{"compound": "the Σ3 (110)/(114)[1-10] asymmetric tilt grain boundary in rock-salt MgO", "method": "DFT (r2SCAN)", "remark": "from thin grains and few k-points, so it can be tenths of an eV off; the two grains' band edges are offset, which narrows the gap", "calculated band gap [eV]": 3.44}
{"compound": "free-standing monolayer 2H-MoS2", "method": "hybrid DFT (HSE06)", "calculated band gap [eV]": 2.22}
{"compound": "cubic C", "space_group": "Fd-3m", "system": "tensile axis ∥ [221], all other σij = 0", "method": "HSE06 on r2SCAN geometries", "remark": "on a coarse k-mesh that may miss the band edges", "band gap (at r2SCAN's highest stress) [eV]": 1.78}
{"compound": "hexagonal aluminum nitride (AlN)", "space_group": "P63mc", "system": "B4 structure, uniaxial strain εzz with z ⊥ (10-10), εxx = εyy = 0", "method": "HSE06 on r2SCAN geometries", "remark": "on a coarse k-mesh that may miss the band edges", "band gap (at r2SCAN's highest stress) [eV]": 3.57}
{"compound": "free-standing monolayer WS2 (2H) under 2% biaxial compression", "method": "dielectric-dependent range-separated hybrid r2SCAN", "calculated band gap [eV]": 3.12}
{"compound": "Si3N4", "space_group": "P63/m", "system": "β-Si3N4-type structure, in biaxial tension in (0001), equal strains in the plane, free along its normal", "method": "DFT (r2SCAN)", "remark": "on a coarse k-mesh that may miss the band edges", "band gap (at r2SCAN's highest stress) [eV]": 1.29}
{"compound": "cubic Si", "space_group": "Fd-3m", "system": "tensile axis ∥ [111], all other σij = 0", "method": "HSE06 on r2SCAN geometries", "remark": "on a coarse k-mesh that may miss the band edges", "band gap (at r2SCAN's highest stress) [eV]": 0.00}
{"compound": "cubic indium phosphide (InP)", "space_group": "F-43m", "system": "(110) cleavage through a layer of interstitial H, 4.05 H/nm² (1 per primitive 2D cell) in the cleavage plane, charge-neutral cell, interlayer spacing of 2.09 Å at the cut, both faces terminated by In and P", "method": "DFT (r2SCAN)", "remark": "on a k-mesh that may miss the band edges", "calculated band gap (at a rigid opening of 2.2 Å) [eV]": 0.00}
{"compound": "hexagonal SiC", "space_group": "P63mc", "system": "4H phase, strain applied normal to the (0001) plane with in-plane lattice vectors fixed", "method": "HSE06 on r2SCAN geometries", "remark": "on a coarse k-mesh that may miss the band edges", "band gap (at r2SCAN's highest stress) [eV]": 2.60}
{"compound": "gallium arsenide (GaAs)", "space_group": "F-43m", "system": "ordered alloy formed by replacing 1 out of every 8 As atoms with P, cell formula Ga8As7P, SG F-43m, charge 0, tensile axis [111], other σij = 0", "method": "DFT (r2SCAN)", "remark": "on a k-mesh that may miss the band edges", "calculated band gap (from the highest filled to the lowest empty level, so zero if the guest adds carriers, at 12.5% tensile strain) [eV]": 0.00, "calculated band gap (from the highest filled to the lowest empty level, so zero if the guest adds carriers, at 15% tensile strain) [eV]": 0.00, "calculated band gap (from the highest filled to the lowest empty level, so zero if the guest adds carriers, at 17.5% tensile strain) [eV]": 0.00}
{"compound": "rhombohedral aluminum oxide (Al2O3)", "space_group": "R-3c", "system": "corundum prototype, 1D strain along the normal to (10-10), transverse lattice vectors frozen", "method": "DFT (r2SCAN)", "remark": "on a coarse k-mesh that may miss the band edges", "band gap (at r2SCAN's highest stress) [eV]": 5.00}
{"compound": "hexagonal zinc oxide (ZnO)", "space_group": "P63mc", "system": "wurtzite phase, under uniaxial tensile stress in the [10-10] direction", "method": "DFT (r2SCAN)", "remark": "on a k-mesh that may miss the band edges", "calculated band gap (at 12.5% tensile strain) [eV]": 1.00, "calculated band gap (at 13.8% tensile strain) [eV]": 0.98, "calculated band gap (at 14.5% tensile strain) [eV]": 0.99, "calculated band gap (at 15% tensile strain) [eV]": 1.01}
{"compound": "trigonal lanthanum oxide (La2O3)", "space_group": "P-3m1", "system": "A-type structure, in tension along [0001], other stresses relaxed", "method": "HSE06 on r2SCAN geometries", "remark": "on a coarse k-mesh that may miss the band edges", "band gap (at r2SCAN's highest stress) [eV]": 5.52}
{"compound": "free-standing monolayer SnSe (puckered)", "method": "dielectric-dependent range-separated hybrid r2SCAN", "calculated band gap [eV]": 2.19}
{"compound": "cubic cadmium telluride (CdTe)", "space_group": "F-43m", "system": "shear plane (111), shear direction [11-2], remaining stresses zero", "method": "HSE06 on r2SCAN geometries", "remark": "on a coarse k-mesh that may miss the band edges", "band gap (at r2SCAN's highest stress) [eV]": 0.53}
{"compound": "rhombohedral GeTe", "space_group": "R3m", "system": "cleavage along the (11-20) plane, polar rhombohedral structure, cut between atomic planes 2.09 Å apart, with Ge and Te outermost on both sides", "method": "DFT (r2SCAN)", "remark": "on a k-mesh that may miss the band edges", "calculated band gap (at a rigid opening of 0.15 Å) [eV]": 0.60, "calculated band gap (at a rigid opening of 0.3 Å) [eV]": 0.57, "calculated band gap (at a rigid opening of 0.45 Å) [eV]": 0.54, "calculated band gap (at a rigid opening of 0.6 Å) [eV]": 0.51, "calculated band gap (at a rigid opening of 0.8 Å) [eV]": 0.49, "calculated band gap (at a rigid opening of 1.05 Å) [eV]": 0.49}
{"compound": "rhombohedral lithium niobium oxide (LiNbO3)", "space_group": "R3c", "system": "LiNbO3 prototype, isotropic in-plane tensile strain in (0001), out-of-plane dimension relaxed", "method": "DFT (r2SCAN)", "remark": "on a k-mesh that may miss the band edges", "calculated band gap (at 0% biaxial strain) [eV]": 4.00, "calculated band gap (at 0.8% biaxial strain) [eV]": 3.99, "calculated band gap (at 2% biaxial strain) [eV]": 3.97, "calculated band gap (at 4% biaxial strain) [eV]": 3.89}
{"compound": "free-standing monolayer MoSi2N4", "method": "dielectric-dependent range-separated hybrid r2SCAN", "calculated band gap [eV]": 2.85}
{"compound": "rutile TiO2 STGB with boundary plane (401) and tilt axis [010]", "method": "DFT (r2SCAN)", "remark": "from thin grains and few k-points, so it can be tenths of an eV off; the two grains' band edges are offset, which narrows the gap; may depend on the cell's size; a lower structure may exist; the boundary is a wide layer", "calculated band gap [eV]": 2.34}
{"compound": "Ge", "space_group": "Fd-3m", "system": "ordered alloy with Si on 1 of 2 Ge sites, neutral GeSi cell of symmetry F-43m, in shear on (111) along [11-2], other stresses relaxed", "method": "DFT (r2SCAN)", "remark": "on a k-mesh that may miss the band edges", "calculated band gap (from the highest filled to the lowest empty level, so zero if the guest adds carriers, at 17.5% shear strain) [eV]": 0.00, "calculated band gap (from the highest filled to the lowest empty level, so zero if the guest adds carriers, at 21% shear strain) [eV]": 0.00, "calculated band gap (from the highest filled to the lowest empty level, so zero if the guest adds carriers, at 24.5% shear strain) [eV]": 0.00, "calculated band gap (from the highest filled to the lowest empty level, so zero if the guest adds carriers, at 28% shear strain) [eV]": 0.00, "calculated band gap (from the highest filled to the lowest empty level, so zero if the guest adds carriers, at 31.5% shear strain) [eV]": 0.00, "calculated band gap (from the highest filled to the lowest empty level, so zero if the guest adds carriers, at 35% shear strain) [eV]": 0.00}
{"compound": "hexagonal gallium nitride (GaN)", "space_group": "P63mc", "system": "wurtzite phase, under uniaxial tensile stress in the [2-1-10] direction", "method": "DFT (r2SCAN)", "remark": "on a k-mesh that may miss the band edges", "calculated band gap (at 0% tensile strain) [eV]": 2.31, "calculated band gap (at 1% tensile strain) [eV]": 2.25, "calculated band gap (at 2.5% tensile strain) [eV]": 2.16, "calculated band gap (at 5% tensile strain) [eV]": 2.02, "calculated band gap (at 7.5% tensile strain) [eV]": 1.87, "calculated band gap (at 10% tensile strain) [eV]": 1.72}
{"compound": "the (312) twin boundary in rutile SnO2", "method": "hybrid DFT (HSE06)", "remark": "from thin grains and few k-points, so it can be tenths of an eV off; the two grains' band edges are offset, which narrows the gap; a lower structure may exist; may depend on the cell's size", "calculated band gap [eV]": 1.89, "highest occupied level relative to the bulk valence band maximum [eV]": 0.54, "lowest empty level relative to the bulk conduction band minimum [eV]": -0.28}
{"compound": "monoclinic gallium oxide (Ga2O3)", "space_group": "C2/m", "system": "isostructural with β-Ga2O3, b < c < a setting, β = 104°, [100] compressive loading, remaining stresses relaxed to zero", "method": "HSE06 on r2SCAN geometries", "remark": "on a coarse k-mesh that may miss the band edges", "band gap (at r2SCAN's highest stress) [eV]": 4.29}
{"compound": "trigonal SiO2", "space_group": "P3121", "system": "α-quartz, under hydrostatic tension", "method": "HSE06 on r2SCAN geometries", "remark": "the structure may change to another form before the highest stress; on a coarse k-mesh that may miss the band edges", "band gap (at r2SCAN's highest stress) [eV]": 3.04}